With r²SCAN, we obtain for Sb on the Al site in 211 MAX phase V2AlC (1 out of 8) a cell length a of 2.909 Å, a lattice parameter c of 13.07 Å, a mean distance between the dopant and its 12 nearest neighbours of 2.829 Å and a change in cell volume per atom of 1.474 %. Calculations on rhombohedral Pd6Ga8Al(0001) surface (space group R-3) (10.3 Å thick) with GGA-PBEsol yield a workfunction of 4.4 eV. Calculations on orthorhombic TaRu3Co2Al4(010) surface (space group Amm2) (4.2 Å thick) with HSE yield a magnetic moment of 0.4 μ_B/atom. Calculations on monoclinic In3Al3GaP2As5 (space group Cm) with r2SCAN+D3(BJ)-ATM yield an atomic volume of 24 Å^3/atom.